orthorhombic Al5Ir [#47], +2.4% equibiaxial strain in (010) by HISS -> density of states within about 0.2 eV of the Fermi energy 0.298 states/eV per atom, E_strain 11.11 meV per atom, mean in-plane normal stress in the tension-positive convention 5.050 GPa
Sr6ZrO8 [Fm-3m], at 6 GPa by SCAN+rVV10 -> computed energy band gap 4.32 eV
rhombohedral SrLi2Na2P2 [#166] by DD-RSH-CAM+SOC -> computed energy band gap 2.03 eV
tetragonal FeLiI4 [#82] by HSE06 (remark: doubtful) -> orientationally averaged effective hole mass (harmonic average) 1.578 m0
rhombohedral ZnSe [#160], at the lattice parameters of ZnS by HSE06 -> computed smallest direct gap 3.203 eV; vs experimental value: unstrained ZnSe (F-43m): band gap 2.58 eV (298 K)
rhombohedral ZnGeAs2 [#160], at the lattice parameters of ZnSnAs2 by r²SCAN -> density of states within about 0.2 eV of the Fermi energy 0.153 states/eV per atom, mean magnitude of the group velocity on the Fermi surface 3.910 10⁵ m/s
trigonal Au2Ca2AsP [#156] by r²SCAN (remark: doubtful) -> lowest Γ-point phonon frequency excluding acoustic modes (imaginary reported as negative) 41.99 cm^-1
wurtzite AlN, -2.4% equibiaxial strain in (10-10) by HSE06+BSE -> n_BSE(589 nm) 2.209; vs experimental value: unstrained AlN (wurtzite, P63mc): refractive index 2.15 (300 K, infrared)
trigonal Si4CGe3 [#156] by r²SCAN (remark: without LO-TO splitting) -> highest Γ-point phonon frequency 714 cm^-1
rhombohedral HfCu2Br6 [#148] by optB88-vdW (remark: doubtful) -> orientationally averaged effective hole mass (harmonic average) 1.204 m0
orthorhombic In5As3S2O [#25] by SOGGA (remark: doubtful: the cell and its end members may not have kept one structure) -> alloy formation enthalpy from the Pmm2 parent compounds In5As3S3 and In5As3O3 -6.524 meV per atom
trigonal CuAsSe [#164] by r²SCAN -> density of states within about 0.2 eV of the Fermi energy 0.282 states/eV per atom, isotropically averaged Drude plasma energy 3.176 eV, ab-plane unscreened plasma frequency 3.215 eV, c-axis Drude plasma frequency 3.097 eV, bulk resistivity × MFP, directional mean 27.77 10⁻¹⁶ Ω m², in-plane ρλ product 26.77 10⁻¹⁶ Ω m²